HfTi₂C₂N (space group P3m1) by MACE-MPA-0 (machine-learned potential) (remark: without LO-TO splitting) → ω_max(Γ) 631 cm-1
stannite-type Cu₂CdSiTe₄, uniaxially strained by -3% along [100], zero transverse strain by GGA-PBEsol (remark: without LO-TO splitting) → ω_max(Γ) 364 cm-1
InAl₂P₂As (space group I4̄m2), under uniaxial strain of -3.6% in the [110] direction by r²SCAN (remark: without LO-TO splitting) → ω_max(Γ) 438 cm-1
LaPtSi (space group I4₁md), -1.5% biaxial (001) strain at constant perpendicular cell length by HSE (remark: without LO-TO splitting) → ω_max(Γ) 344 cm-1
TiGeO₄ (space group P2₁2₁2) by GGA-PBEsol (remark: without LO-TO splitting) → ω_max(Γ) 775 cm-1
ordered In₀.₂₅Ga₀.₇₅Sb₀.₅As₀.₅ (space group R3m) by r²SCAN (remark: without LO-TO splitting) → ω_max(Γ) 256 cm-1
D022 tantalum trialuminide, shear strain of +2.25% between the [100] and [001] directions by r²SCAN (remark: without LO-TO splitting) → ω_max(Γ) 369 cm-1
lutetium niobate (LuNbO₄) (space group Cmc2₁) by HSE (remark: without LO-TO splitting) → ω_max(Γ) 923 cm-1
indium(I) sulfide (In₂S) (space group Cmcm), ε_biax = -3% in the (001) plane by GGA-PBEsol (remark: without LO-TO splitting) → ω_max(Γ) 201 cm-1
Ga2BP3 (space group Cmc21), +1.5% uniaxial strain along [010], other dimensions held by r²SCAN (remark: without LO-TO splitting) → ω_max(Γ) 680 cm-1
NbCr₂C₂ (space group R3̄m), under uniaxial strain of +1.5% in the [11̄00] direction by GGA-PBEsol (remark: without LO-TO splitting) → ω_max(Γ) 628 cm-1
YZrCu₂Sn₂ (space group P6̄m2) by r²SCAN (remark: without LO-TO splitting) → ω_max(Γ) 215 cm-1